Computed values

monoclinic hafnium(IV) oxide in P2_1/c, No. 14, nearest-neighbor Ti_Hf–F_i pair, ground-state structure at each charge state q by HSE06 hybrid DFT (remark: the pair may not be bound; not checked against measurements) => (3−/2−) level relative to the valence band maximum 5.42 eV, rate of change with pressure of ET − EV for the (-2/-3) level 33 meV/GPa, ∂(E_CBM − ε(-2/-3))/∂P -32 meV/GPa
3C-carborundum in F-43m, No. 216, nearest-neighbor B_C–B_Si pair, ground-state structure at each charge state q by DD-r2SCAN (remark: not checked against measurements) => acceptor ionization energy (−/0) 1.59 eV, rate of change with pressure of ET − EV for the (0/-1) level -6 meV/GPa, ∂(E_CBM − ε(0/-1))/∂P 5 meV/GPa
an adatom of H on free-standing monolayer MoS2 (2H) under 4% biaxial tension by r2SCAN+rVV10 (remark: a shallow level, mostly set by the cell's size; depends on the cell's size; such values missed their lab check) => (0/+) level relative to the valence band maximum 0.46 eV, donor ionization energy (0/+) 0.42 eV, absolute (+1/0) transition level (vacuum level = 0) -5.44 eV